Simulation summary

When Ni6ZnSb (Fm-3m) (start: PBEsol) is calculated with G0W0 from PBEsol, the electron lifetime at 2 eV (G0W0 on PBEsol) is 6.6 fs, the PBEsol+G₀W₀ inelastic mean free path (IMFP) of 2 eV electrons is 5.1 nm, the inelastic lifetime τ of 2 eV holes from PBEsol-based G0W0 is 1.6 fs, the PBEsol+G₀W₀ inelastic mean free path (IMFP) of 2 eV holes is 0.2 nm and the PBEsol+G₀W₀ inelastic mean free path (IMFP) of 5 eV electrons is 1.9 nm.
We ran r²SCAN+rVV10 on AgZn2GaSe4(102) (I-42m) and found that its ionization potential (IP) is 5.83 eV.
We ran r2SCAN on LaSiO3F(11-21) (P-62c) (remark: perhaps lowered by a distortion) and found that its surface formation energy is 1.16 J m⁻².
When Pd5GaBi (P4/mmm) is calculated with r2SCAN, the formation enthalpy is -0.38 eV per atom.